Na3SmBr6 in R-3 / SevenNet-0 (machine-learned potential) / bulk elastic modulus: 16 GPa
Ca4Ir2Rh2AlGa in C2 / DFT-r2SCAN / bulk elastic modulus: 92 GPa
ordered Ba₀.₅Ca₁.₅Pt₃Cu in R3m, No. 160 / DFT-r2SCAN / bulk elastic modulus: 119 GPa
V₇W₂Mo₂ in C2/m, No. 12 / PET-OMAD-S (machine-learned potential) / bulk elastic modulus: 205 GPa